Computed values

r2SCAN with half a core hole predicts that an O atom (of a hydroxyl; neighbours Zn at 2.10 Å (which has 5 O), In at 2.16 Å (6 O), In at 2.23 Å (5 O); H at 0.977 Å; 0.98 Å from the defect) at interstitial H (charge +1; as a hydroxyl; nearest metals Zn at 2.4 Å, Zn at 2.5 Å, Zn at 2.5 Å, In at 2.6 Å and In at 2.7 Å) in non-crystalline In–Ga–Zn oxide with [In]:[Ga]:[Zn] = 5:1:3 (remark: such values missed their lab check; a learned potential made the glass; the structure isn't a minimum in HSE06; includes a lasting rearrangement of the glass) has an O K-edge absorption onset shift relative to the same atom without the defect of 1.95 eV and a defect-induced shift of the same atom's O K-edge absorption centroid of 1.28 eV.